Formula  Symmetry  Theory  Real part of the dielectric function at 633 nm  Imaginary dielectric function ε2(633 nm)
In₂Cu₂PtNiZr₂  P4̄m2, #115  r2SCAN  3.4  15
ScZr2NiAg2Al3  Amm2  r2SCAN  -0.86  19
Al₅ZnRh₆  Cmmm, #65  r2SCAN  1.7  17
Al₄Ga₂NiY  P4/mmm, #123  r2SCAN  4.8  22
NbYGe  P4/nmm, #129  r2SCAN  7.4  19
Ga₁₁La₃  Immm, #71  r2SCAN  -8.3  29
Fe₃VNb₂  P6₃/mmc, #194  r2SCAN  -2.6  32
Co₂BaSi₂  I4/mmm, #139  r2SCAN  0.28  10